Computed values

the gas-phase reaction IrBr2 → IrBr + Br was studied in ωB97M(2)//PBE0-D3(BJ) (remark: not checked against measurements; spin-orbit coupling is treated only roughly), where its bond dissociation enthalpy at 298 K equals 341.2 kJ/mol.
the gas-phase reaction Pb(OtBu)2 → Pb(OtBu) + OtBu was studied in PBE0-D3(BJ) (remark: not checked against measurements), where its bond dissociation enthalpy at 298 K equals 262.2 kJ/mol and its reaction entropy at 298 K and 1 bar equals 187 J/(mol K).
the gas-phase reaction GaH3(AsH3) → GaH3 + AsH3 was studied in CCSD(T)//PBE0-D3(BJ), where its bond dissociation enthalpy at 298 K equals 37.2 kJ/mol.
Within r2SCAN-D4//PBE0-D3(BJ), the gas-phase reaction B(NH2)2(NMe2) → B(NH2)2 + NMe2 (remark: not checked against measurements) is found to have a bond dissociation enthalpy at 298 K of 427.3 kJ/mol.